Calculated properties

* β-sulfur trioxide, element: S: BSE on r2SCAN Bethe-Salpeter exciton binding energy E_b of the first S 1s absorption peak 3.3 eV, linear dichroism at the S 1s absorption edge 0.90 Mb
* (SF3)(BF4) (P213), element: S: BSE on r2SCAN Bethe-Salpeter exciton binding energy E_b of the first S 1s absorption peak 8.3 eV, linear dichroism at the S 1s absorption edge 0.00 Mb